DFT results

[r2SCAN+rVV10] K3TlNp2Se6 (space group C2/m): magnitude of ms(Np) with SOC = 2.82 μ_B
[r²SCAN] Ba3Ag2Sn2 (space group C2/m), Mössbauer signal from 119Sn nuclei: Sn IS vs. CaSnO3 or SnO2 = 2.03 mm/s, QS(Sn) = -1.14 mm/s, Vzz at the Sn nucleus = 13.5 ×10²¹ V/m², electric field gradient asymmetry η at the tin nucleus = 0.34
[r2SCAN+rVV10] Sr2CuAuSb2 (space group P-6m2): absolute value of the nuclear quadrupole coupling constant of copper = 36.6 MHz, maximum copper nuclear quadrupole resonance (NQR) frequency = 18.3 MHz
[r²SCAN] Ag2HgSF2 (space group Cmcm): hole effective mass along the c axis = 1.1 m₀, hole eff. mass (a direction) = 1.5 m₀, hole effective mass along the b axis = 6.2 m₀